| Crystal | Space group | System | Method | Remark | Result |
|---|---|---|---|---|---|
| bare TiN(100) against amorphous SiO2 terminated by 4.1 OH per nm² | - | initial uptake of HfCl4 after the inhibitor acetylacetone (enol) (100 Pa; a full layer wherever it stays), 10 Pa precursor partial pressure | transition-state theory on r2SCAN+rVV10 (no better than guessing on published processes) | this method missed its lab check on sticking probabilities; first steps on ideal surfaces, not a film's selectivity; one patch of a glass that a learned potential made; the limits are for a further step that takes 1 s or no time; the slab has a lower form; this approach missed its lab check on selectivity; uptake on TiN(100) is rough | lower bound of log10 of the TiN(100)-to-SiO2 uptake-rate ratio at 150 °C -17.8; lower bound of log10 of the TiN(100)-to-SiO2 uptake-rate ratio at 250 °C -17.7; lower bound of log10 of the TiN(100)-to-SiO2 uptake-rate ratio at 350 °C -17.5; upper bound of the log10 uptake-rate ratio of TiN(100) to SiO2 at 150 °C -8.7; upper bound of the log10 uptake-rate ratio of TiN(100) to SiO2 at 250 °C -8.0; upper bound of the log10 uptake-rate ratio of TiN(100) to SiO2 at 350 °C -7.5 |
| amorphous ternary oxide containing gallium and zinc in a mole ratio of 2 to 1 | - | Ga atom (neighbours O at 1.86, 1.89 and 1.93 Å; nearest metal Zn at 2.80 Å; 1.69 Å from the defect) with the most spin in its sphere at an O vacancy (charge +1; the missing O was bonded to 3 Ga; nearest metals Ga at 1.7 Å, Ga at 2.4 Å, Zn at 3.3 Å, Zn at 3.4 Å and Ga at 3.5 Å) | LAK on r2SCAN geometries | a learned potential made the glass; this form is never the stable one in HSE06 | s-channel spin population in the atom's projector augmented-wave sphere 0.165 electrons; p-orbital spin population in the atom's PAW sphere 0.114 electrons; d spin density integrated over the atom's PAW sphere 0.001 electrons |
| HfO2 in the tetragonal P42/nmc structure with Sc replacing 6.25% of the cations and F replacing 3.12% of the anions | - | σ = 0, single SQS configuration, Hf30Sc2O62F2 | r2SCAN meta-GGA | not checked against measurements | ε∞ (mean) 4.65 |
| SiO2(101) (α-cristobalite, 4.9 single silanols/nm²) | - | band of the torsion of OH bonded to Si (one mode per cell) at the reacting site after the step O-H* + HfCp(NMe2)3 → O-Hf(C5H5)(NMe2)2* + HNMe2, 1.6 nm² per periodic cell | r2SCAN+rVV10 | the product may have lower forms | assigned motion's contribution to the vibrational band 70 % |
| Sc-substituted wurtzite AlN (41.7% cation-site substitution) | - | (0001) film, biaxial strain ε = +2%, one quasi-random cation arrangement in an Al28Sc20N48 cell | DFT (PBEsol) | the same calculation in r2SCAN+rVV10 missed its lab check | high-frequency dielectric constant perpendicular to the c axis 5.69; ε∞ parallel to c 6.18 |
| superlattice of alternating (001) layers of anatase TiO2 and SiO2 | - | 3 and 1 cation planes in turn, stress-free, space group C2, the ideal anatase cell's axes a ≤ b | r2SCAN+rVV10 | not checked against measurements | mean Ti polar displacement along the a axis 0.013 Å; average Ti polar off-centering along b 0.013 Å; c component of the average Ti polar displacement 0.000 Å; point-charge polarization with formal ionic charges 2.0 μC/cm² |
| amorphous In-Ga-Zn oxide (In:Ga:Zn = 5:1:6) | - | Ga atom (bonded to 4 O at 1.83 to 1.90 Å), defect-free, quenched sample 3 | r2SCAN meta-GGA | such values missed their lab check; a learned potential made the glass | gallium-71 quadrupolar coupling C_Q 17.0 MHz; electric field gradient asymmetry parameter 0.13 |
| a single W adatom on W(211) | - | - | transition-state theory on PBEsol | the same calculation in r2SCAN+rVV10 missed its lab check on barriers; the prefactor is assumed, and may be tenfold off | per-path rate constant for adatom exchange with a surface atom at 25 °C 1.8e-19 s⁻¹; per-path rate constant for adatom exchange with a surface atom at 100 °C 3.1e-13 s⁻¹; per-path rate constant for adatom exchange with a surface atom at 250 °C 4.1e-06 s⁻¹; per-path rate constant for adatom exchange with a surface atom at 400 °C 0.036 s⁻¹ |
| ZrCp(NMe2)3 adsorbed on β-Si3N4(0001) with 6.0 NH2 and 6.0 NH per nm² | - | undissociated, 0.67 molecules/nm² | r2SCAN+rVV10 | - | net Bader charge of the adsorbate 0.02 e; adsorption-induced change in vacuum level, ΔE_vac -0.03 eV |
| Mo(110) surface carrying 7.2 adsorbed sulfur atoms per nm², with no termination before adsorption | - | 0.84 nm² slab cell | r2SCAN+rVV10 | - | broken back-bond count per simulation cell 0.0 |
| gaseous AsFCl2 | - | name: dichlorofluoroarsine | ωB97X-D3(BJ) | - | Hirshfeld charge on As 0.43 e; Hirshfeld charge on F -0.19 e; charge on each chlorine atom by Hirshfeld partitioning -0.12 e |
| CoSi2 | Fm-3m | chromium at the silicon position | PBEsol + defect scattering theory | not checked against measurements | specific residual resistivity (dilute limit) 13.9 μΩ cm per at.% |
| Ta | Im-3m | substitutional molybdenum | r2SCAN + defect scattering theory | spin-orbit coupling would change it | specific residual resistivity (dilute limit) 0.910 μΩ cm per at.% |
| bare TiN(100) | - | surface N atom (bonded to 5 Ti, and to Ru of the adsorbate; 0.1 Å below the adsorbate-free surface's top heavy atom) beside intact adsorbed RuO4, coverage 0.86 per nm² | r2SCAN on r2SCAN+rVV10 geometries | partly dissociated, with a bond stretched by over 18% | ground-state q_Bader(N) -1.57 e; Bader atomic charge q(N) in the core-hole final state, hole charge counted -1.37 e |
| gas-phase reaction Ru(hfac)2(CO)2 → Ru(hfac)2(CO) + CO | - | hfac: hexafluoroacetylacetonate | a collision-limit estimate on ωB97M-V//PBE0-D3(BJ) with Lindemann falloff | not checked against measurements | log10 of an upper bound on the rate constant in s⁻¹ at 300 °C, in 100 Pa of N2 3.0 |
| the gas-phase dissociation SiMe3(SH)⁺ → SiMe3⁺ + SH | - | - | ωB97M-V//ωB97X-D3(BJ) | not checked against measurements | E_diss at 0 K 1.18 eV |